First-principles data

Formula, Space group, Case, Theory, Work function Φ [eV]
YCu4, I4/mmm, "(001) surface, 8.9 Å film", DFT-r2SCAN, 3.46
NaCl-type neptunium monotelluride(110), -, 10.8 Å film, DFT-PBEsol, 3.12
AuAg₅(101), P4/mmm, 11.2 Å film, SCAN+rVV10, 4.42
HfAs(010), Cmcm, 9.7 Å film, DFT-PBEsol, 4.44
TiPt5, -, "(100) film, about 10 Å thick, with Ir for the outermost Pt", vdW-DF-cx, 4.76
Fe3Co2Ni3, P4mm, "(110) surface, 5.2 Å film", DFT-r2SCAN, 4.48
MoPAs(110), C2/m, 5.9 Å film, DFT-HSE06, 4.83
BaRu₂O₆(100), Pbam, 12.0 Å film, DFT-HSE06, 4.96